* glassy AlLaZrOx (Al:La:Zr = 53:38:9): r2SCAN+rVV10 (remark: a learned potential made the glass) specific heat capacity in the harmonic approximation at 500 K 0.557 J g⁻¹ K⁻¹, specific heat capacity in the harmonic approximation at 600 K 0.578 J g⁻¹ K⁻¹